| Compound | Case | Functional | Remark | q_ads (Bader) [e] | ΔWF on adsorption [eV] | top harmonic vibrational frequency of the adsorbed species [cm⁻¹] |
|---|---|---|---|---|---|---|
| Ru(acac)3(ads) on Ru(10-15) at a precoverage of 5.9 O nm⁻² | 1.69 nm² cell, acac: acetylacetonate | rev-vdW-DF2 | the layer rearranges into a higher form than its reference, and a lower one may exist; the search may have missed a lower arrangement of the layer | -0.56 | -1.77 | 3104 |